orthorhombic Zr3Ni2Ga6 (space group Pmmn)
functional: r2SCAN
magnetic moment per atom: 0.00 Bohr magnetons per atom

orthorhombic Eu3YV4O16 (space group C222)
functional: r2SCAN
magnetic moment per atom: 0.75 Bohr magnetons per atom

monoclinic Co2Ni2Pt (space group C2/m)
functional: r2SCAN
magnetic moment per atom: 1.15 Bohr magnetons per atom

rhombohedral Ag3ZrBr8 (space group R-3m)
functional: r²SCAN+rVV10
magnetic moment per atom: 0.08 Bohr magnetons per atom

trigonal BaMnTcO6 (space group P312)
functional: r²SCAN+U
magnetic moment per atom: 0.00 Bohr magnetons per atom

BaIrOsO6 (space group Imma)
functional: r2SCAN
magnetic moment per atom: 0.00 Bohr magnetons per atom

monoclinic Na4CuTeO6 (space group C2/c)
functional: r2SCAN
magnetic moment per atom: 0.08 Bohr magnetons per atom

orthorhombic VFeCoNi (space group Pmmm)
functional: r2SCAN
magnetic moment per atom: 0.47 Bohr magnetons per atom

triclinic PdAlF6 (space group P-1)
functional: r2SCAN
magnetic moment per atom: 0.00 Bohr magnetons per atom

cubic cerous oxide (Ce2O3) (space group Ia-3)
functional: r²SCAN+U
magnetic moment per atom: 0.40 Bohr magnetons per atom

orthorhombic MoNi5Rh6 (space group Cmmm)
functional: r2SCAN
magnetic moment per atom: 0.54 Bohr magnetons per atom

ScCo2Ga3 (space group Cmcm)
functional: r2SCAN
magnetic moment per atom: 0.00 Bohr magnetons per atom